Calculated properties

With SevenNet-0 (machine-learned potential), we obtain for Hg₂SnGeSb₄ in I-4 a heat of formation of 0.03 eV per atom.